r2SCAN+rVV10 gives the band of the O-H stretch of hydrogen-bonded OH bonded to Si (the lower in wavenumber of 2 such; one mode per cell) at the reacting site before the step O-Ru(C5H5)(CO)2* + H2O → O-Ru(OH)(CO)2* + CpH (earlier: RuCpEt(CO)2 binds at O-H and loses Et as C2H6) on (101)-oriented alpha-cristobalite SiO2 with 4.9 Q3 Si-OH surface sites per nm² (cell covering 1.6 square nanometres) (remark: not checked against measurements) an IIR per cell (E ⊥ surface) of 23 km/mol.